- Pt2Al3 (space group P-3m1), free-standing 0.62 nm diameter [0001] nanowire, 10 atoms per repeat, as Al6Pt4, 300 K, current along the wire: RPBE on rescaled r²SCAN geometries (remark: not checked against measurements) ballistic-limit conductance (chemical potential shift Δμ = -0.2 eV) 2.09 G₀, ballistic-limit conductance (chemical potential shift Δμ = -0.1 eV) 1.20 G₀, ballistic-limit conductance (chemical potential shift Δμ = +0.1 eV) 0.489 G₀, ballistic-limit conductance (chemical potential shift Δμ = +0.2 eV) 1.32 G₀
- PdSi (space group Pnma), freestanding [100]-oriented nanowire, 0.97 nm in diameter,, periodic Pd14Si14 cell of 28 atoms, current parallel to the wire, at 300 K: r2SCAN (remark: not checked against measurements; partly reconstructed from the ideal cut) ballistic conductance 3.07 G₀, ballistic conductance per unit area 0.321 ×10¹⁵ S/m², ballistic conductance per unit area normalised by its bulk value 0.530, conductivity ratio σ/σ_bulk assuming equal, constant relaxation times 0.374
- SiTa2 (space group I4/mcm), freestanding [110]-oriented nanowire, 0.65 nm in diameter,, periodic Ta12Si6 cell of 18 atoms, current parallel to the wire, at 300 K: RPBE on rescaled r²SCAN geometries (remark: not checked against measurements) ballistic-limit conductance (chemical potential shift Δμ = -0.2 eV) 1.00 G₀, ballistic-limit conductance (chemical potential shift Δμ = -0.1 eV) 0.982 G₀, ballistic-limit conductance (chemical potential shift Δμ = +0.1 eV) 1.93 G₀, ballistic-limit conductance (chemical potential shift Δμ = +0.2 eV) 2.56 G₀
- RuAl (space group Pm-3m), free-standing 1.83 nm diameter [110] nanowire, 84 atoms per repeat, as Al42Ru42, 300 K, current along the wire: PBEsol on rescaled r²SCAN geometries (remark: not checked against measurements; functionals differ widely on its moments; the k-mesh may miscount a channel) ballistic-limit conductance (chemical potential shift Δμ = -0.2 eV) 18.5 G₀, ballistic-limit conductance (chemical potential shift Δμ = -0.1 eV) 17.9 G₀, ballistic-limit conductance (chemical potential shift Δμ = +0.1 eV) 14.5 G₀, ballistic-limit conductance (chemical potential shift Δμ = +0.2 eV) 14.0 G₀